Simulation summary

We ran DFT (r2SCAN) on Sc3ZrN4 [Cmmm, #65] and found that its real dielectric function ε_1(633 nm) is 1.5 and its ε_2 at 633 nm is 0.40.
When RhPd2Ga3 [P4/mmm, #123] is calculated with DFT (r2SCAN), the real dielectric function ε_1(633 nm) is -5.8 and the ε_2 at 633 nm is 11.
When Rh2FeSb [I4/mmm, #139] is calculated with DFT (r2SCAN), the real dielectric function ε_1(633 nm) is 7.0 and the ε_2 at 633 nm is 22.
We ran DFT (r2SCAN) on VW5Mo2 [I4/mmm] and found that its real dielectric function ε_1(633 nm) is -1.3 and its ε_2 at 633 nm is 25.
We ran DFT (r2SCAN) on Mg3IrCu2 [P-3m1, #164] and found that its real dielectric function ε_1(633 nm) is -13 and its ε_2 at 633 nm is 14.
When Th2CoNiSi4 [Amm2, #38] is calculated with DFT (r2SCAN), the real dielectric function ε_1(633 nm) is 1.9 and the ε_2 at 633 nm is 20.
When Ca3In2Ga3 [Cmcm, #63] is calculated with DFT (r2SCAN), the real dielectric function ε_1(633 nm) is 0.60 and the ε_2 at 633 nm is 27.
We ran DFT (r2SCAN) on BaFe2H6 [P6/mmm, #191] and found that its real dielectric function ε_1(633 nm) is 2.7 and its ε_2 at 633 nm is 4.8.
When TiPd6Al2 [C2/m] is calculated with DFT (r2SCAN), the real dielectric function ε_1(633 nm) is -5.5 and the ε_2 at 633 nm is 27.
When V3Mn2Al3 [Immm] is calculated with DFT (r2SCAN), the real dielectric function ε_1(633 nm) is 6.6 and the ε_2 at 633 nm is 22.
We ran DFT (r2SCAN) on Au7In3 [P-3c1, #165] and found that its real dielectric function ε_1(633 nm) is -18 and its ε_2 at 633 nm is 25.
When orthorhombic CoTe2 [Pnnm] is calculated with DFT (r2SCAN), the real dielectric function ε_1(633 nm) is 7.5 and the ε_2 at 633 nm is 18.